Calculated properties

Ti5Co4Rh (space group P4/mmm); DFT (r2SCAN); plasma frequency 3.30 eV; √⟨v_F²⟩ 3.14 ×10⁵ m/s; ρ$_{0}$ × λ 15.0 ×10⁻¹⁶ Ω m²; lowest plasma frequency ω$_{p}$ 1.53 eV; ω$_{p}$,max 3.89 eV; resistivity scaling figure of merit ρλ for the best axis 10.9 ×10⁻¹⁶ Ω m²
C14 Laves phase Mg$_{2}$Ba; DFT (r2SCAN); plasma frequency 2.99 eV; √⟨v_F²⟩ 3.92 ×10⁵ m/s; ρ$_{0}$ × λ 23.4 ×10⁻¹⁶ Ω m²; ω$_{p}$,max 3.39 eV; resistivity scaling figure of merit ρλ for the best axis 18.3 ×10⁻¹⁶ Ω m²
Ca-Ag-Zn compound Ca$_{2}$AgZn$_{5}$ (space group Cmcm); DFT (r2SCAN); plasma frequency 4.47 eV; √⟨v_F²⟩ 5.93 ×10⁵ m/s; ρ$_{0}$ × λ 15.8 ×10⁻¹⁶ Ω m²; lowest plasma frequency ω$_{p}$ 3.61 eV; ω$_{p}$,max 4.92 eV; resistivity scaling figure of merit ρλ for the best axis 13.5 ×10⁻¹⁶ Ω m²
niobium trisulphide-HP; r²SCAN+rVV10; plasma frequency 1.92 eV; √⟨v_F²⟩ 4.84 ×10⁵ m/s; ρ$_{0}$ × λ 64.3 ×10⁻¹⁶ Ω m²; lowest plasma frequency ω$_{p}$ 0.18 eV; ω$_{p}$,max 3.28 eV; resistivity scaling figure of merit ρλ for the best axis 22.1 ×10⁻¹⁶ Ω m²